Ag3 S4 Ta1 [P-43m], antisite Ta on the Ag sublattice by r2SCAN+rVV10 with HSE06 band edges → zero phonon line (electron capture at charge +1) 1.72 eV, relaxation energy (electron capture at charge +1) 0.08 eV, emission peak if radiative (electron capture at charge +1) 1.63 eV, emission width at 300 K (electron capture at charge +1) 0.16 eV
wurtzite GaN [P63mc], As on N's site next to Zn on Ga's site by HSE06 (remark: As_N–Zn_Ga can rearrange into a lower defect) → transition level above valence band (+1/0) 0.42 eV, transition level below conduction band (+1/0) 2.77 eV, transition level above valence band (0/-1) 1.45 eV, transition level below conduction band (0/-1) 1.74 eV
Ag2 B1 Ga1 Se4 [I-4], (101) face, top layer Se, then B, from the bulk band edges by r2SCAN → electron affinity 4.47 eV
As3 Be2 P1 Sn2 [C2], (001) face, top layer As, then Sn by r2SCAN → work function 4.63 eV